Calculated properties

silicon-I, complex formed by interstitial oxygen and a substitutional tellurium atom, charge +2, atom: Te with 4 Si at 2.57 to 2.63 Å and 1 O at 3.04 Å, part of the defect by r2SCAN ΔSCF (remark: such values missed their lab check, which had only other elements; one k-point can split like atoms by about 0.3 eV) => core-level Te 3d binding-energy shift (relative to Te on Si's site at charge +2) -0.16 eV, initial-state part of the Te 3d shift (relative to Te on Si's site at charge +2) -0.19 eV, final-state (screening) part of the Te 3d shift (relative to Te on Si's site at charge +2) 0.03 eV